RPBE at r2SCAN's lattice predicts that a defect pair of substitutional C and N at an interstitial site in Si (charge +1, Cs symmetry, local vibrational mode: the 2nd highest of 5) has a harmonic mode frequency ω (64-site supercell, Brillouin zone sampled at one point) of 747 cm^-1.

rev-vdW-DF2 predicts that the band of the O-H stretch of weakly hydrogen-bonded OH bonded to Si (5 modes per cell) on α-quartz SiO2(10-10) with 7.6 vicinal silanols per nm² (1.3 nm² cell) (remark: such values missed their lab check in r2SCAN+rVV10) has an intensity-weighted centroid of the harmonic frequencies of 3469 cm^-1.